Calculated properties

[HSE06 ΔSCF on r2SCAN+rVV10 geometries] pristine AlN(10-10), Cl atom (in Cl3Ti; bonded to Ti, and to Al of the surface; Cl-Ti 2.55 Å, Cl-surface Al 2.26 Å) of the adsorbed product of the step TiCl4 → TiCl3* + Cl*, coverage 1.08 per nm² (remark: its lab check passed, but had no case like this; the product may have lower forms): core-level Cl 2p3/2 binding energy (from the vacuum level of the adsorbate-free surface, calibrated to one measured line) = 204.09 eV
[HSE06 ΔSCF on r2SCAN geometries] amorphous gallium-zinc oxide (2:1 Ga:Zn), Zn atom (with a share of the trapped electrons; neighbours O at 1.97, 2.09 and 2.22 Å; nearest metal Zn at 2.39 Å; 3.76 Å from the defect) at interstitial H (charge -1; as a hydroxyl; nearest metals Ga at 2.4 Å, Zn at 2.5 Å, Zn at 3.1 Å, Ga at 3.1 Å and Zn at 3.2 Å) (remark: not checked against measurements; a learned potential made the glass; it may ionize in a larger cell; metals trap two of the electrons; without the cell's charged background, about 0.2 eV higher per unit of positive charge): core-level Zn 2p binding-energy shift (relative to its element's mean in the defect-free film) = -0.40 eV
[r2SCAN] crystalline Si₃Ge (P-4m2) with 3.8×10²⁰ cm⁻³ of Tl impurities at 1.04% Si-site occupancy, ordered alloy, periodic array of neutral dopants, site beside 2 Si and 2 Ge, at the undoped r2SCAN lattice, site symmetry mm2 (remark: the same calculation in HSE06 missed its lab check; another form is close in energy, and other methods may prefer it): change from spin-orbit coupling in the optical effective mass (undoped host with as many holes in rigid bands) = 8 %
[r2SCAN+rVV10] Ca/Sn co-doped zinc-blende AlN (4.17% Ca and 4.17% Sn, as fractions of cation sites), stress-free, one quasi-random Al44Ca2Sn2N48 cell: mean Bader charge of Al = 2.49 e, mean Bader charge of Sn = 1.98 e, mean Bader charge of Ca = 1.40 e, mean Bader charge of N = -2.42 e
[rev-vdW-DF2] Pt in place of one Al atom in the top plane of the Al-terminated NiAl(100) surface: height of Pt above the clean surface's top atoms = 0.05 Å, displacement of Pt from the lattice site = 0.05 Å, distance from Pt to the nearest Al = 2.64 Å, distance from Pt to the nearest Ni = 2.65 Å, Bader charge of Pt = -1.66 e, largest displacement of a host atom = 0.24 Å
[G0W0@ωB97X-D3(BJ)//ωB97X-D3(BJ)] gaseous RuH(CO)4, name: tetracarbonylhydridoruthenium (remark: not checked against measurements): binding energy of occupied level 1 (counted from the highest, with levels of like energy grouped) = 7.6 eV, binding energy of occupied level 2 (counted from the highest, with levels of like energy grouped) = 9.8 eV, binding energy of occupied level 3 (counted from the highest, with levels of like energy grouped) = 10.1 eV, binding energy of occupied level 4 (counted from the highest, with levels of like energy grouped) = 10.4 eV, binding energy of occupied level 5 (counted from the highest, with levels of like energy grouped) = 11.0 eV, binding energy of occupied level 6 (counted from the highest, with levels of like energy grouped) = 14.7 eV
[rev-vdW-DF2] Si(111), with one OH on each top Si atom, ordered monolayer of the aminosilane C22H49NSi (O-H* + R-SiMe2(NMe2) → O-SiMe2R* + HNMe2, R = octadecyl), 2.23 molecules per nm², 2 per cell (remark: this kind of calculation missed its lab check; such tilts were far too large): mean tilt of the tails from the surface normal = 66 degrees
[PBEsol ΔSCF on r2SCAN+rVV10 geometries] OH-terminated m-ZrO₂(-111) (4.5 bridging OH nm⁻²), C atom (in C11H24HfN3; bonded to H, 2 C and Hf; one of 5 alike) of reacted HfCp(NMe2)3 (turned into C11H24HfN3 (with H from the slab, on O)), coverage 0.75 per nm² (remark: not checked against measurements; other products may be lower): core-level C 1s binding-energy shift (relative to C bonded to H, 2 C and Hf in gaseous HfCp(NMe2)3) = -0.21 eV
[LDA] Ruddlesden-Popper form of Ca₅Zr₄O₁₃, stress-free, space group Cmc21, the ideal Ruddlesden-Popper cell's axes a ≤ b (remark: not checked against measurements): mean polar displacement of Zr along a = 0.023 Å, mean polar displacement of Zr along b = 0.023 Å, mean polar displacement of Zr along c = 0.000 Å, ionic polarization from formal charges = 8.9 μC/cm²
[binary-encounter-Bethe (BEB) theory on G0W0 levels//ωB97X-D3(BJ)] gaseous IrI4, name: iridium tetraiodide (remark: not checked against measurements): peak total electron-impact ionization cross section = 29.1 Å², electron energy at the peak of the ionization cross section = 55 eV
[transition-state theory on ωB97M-V//r2SCAN+rVV10] zinc-blende ZnS(110), with one H2S for each top Zn, a third of them split into SH and H, reaction S-H* + WF6 → S-WF5* + HF (first ligand exchange), 1.22 nm² cell (remark: r2SCAN+rVV10 missed its lab check on barriers; the reference surface relaxed to a lower form): log10 of the rate constant of crossing the barrier in s⁻¹ (from the adsorbed state, 300 °C) = 3.9, log10 of the rate constant of crossing the barrier in s⁻¹ (from the adsorbed state, 400 °C) = 5.2
[r2SCAN] ferroelectric orthorhombic hafnium oxide, Hf-site Mg adjacent to Hf-site Y, in its lowest form at each charge (remark: not checked against measurements): relaxation volume (charge -1, Fermi level at the valence band top) = 7.4 Å³, relaxation volume (charge -1, Fermi level at the conduction band bottom) = 5.6 Å³, slope of the formation energy with tensile biaxial strain in the (001) plane (charge -1, Fermi level at the valence band top) = -48 meV/%, slope of the formation energy with tensile strain under uniaxial stress along [100] (charge -1, Fermi level at the valence band top) = 71 meV/%
[r2SCAN-D4/SMD//B3LYP-D4] attack of H₃PO₄ on Sn(CH₃)(OH)₂-OSn(OH)₂CH₃ (a cluster representing a tin-oxo resist) that breaks the Sn–O bond in water, 3 further explicit waters, etchant at 1 mol/L, a path on which the metal first binds the new group (remark: this method missed its lab check; includes the metal's uptake of water; the metal may hold too few waters; forms with a further bridge, which can be much lower, were left out): Gibbs energy of the reactant complex relative to the separated reactants (25 °C) = -56.0 kJ/mol, Gibbs energy of the first transition state relative to the separated reactants (Sn-O forms, 25 °C) = -30.3 kJ/mol, Gibbs energy of the intermediate relative to the separated reactants (with the bond whole and a new group other than water on the metal, 25 °C) = -63.3 kJ/mol, Gibbs energy of the product complex relative to the separated reactants (25 °C) = -53.4 kJ/mol
[rev-vdW-DF2] adsorbate-free Cu(110) surface, ordered monolayer of the amine C8H19N (R-NH2 → RNH2*, R = octyl), 4.46 molecules per nm², 2 per cell (remark: this kind of calculation missed its lab check; such changes were mostly too negative; a thicker slab binds a little more weakly): change in work function on coating = -2.56 eV
[LAK on r2SCAN geometries] amorphous In-Zn oxide (In:Zn = 1:3), O atom (bonded to 4 Zn; 3.95 Å from the defect) at interstitial H (charge -1; as H on metal; nearest metals Zn at 1.6 Å, Zn at 1.7 Å, Zn at 2.0 Å, Zn at 2.6 Å and Zn at 3.4 Å) (remark: such values missed their lab check; a learned potential made the glass; usually not the lowest form at this charge): quadrupole coupling C_Q of ¹⁷O = -1.72 MHz
[r2SCAN+rVV10] monoclinic (P21/c) Hf0.5Zr0.5O2 with Al on 6.25% of the cation sites and H on 3.12% of the anion sites, stress-free, one quasi-random Hf15Zr15Al2O62H2 cell (remark: not checked against measurements): shortest edge of the pseudocubic cell = 5.117 Å, middle edge of the pseudocubic cell = 5.162 Å, longest edge of the pseudocubic cell = 5.269 Å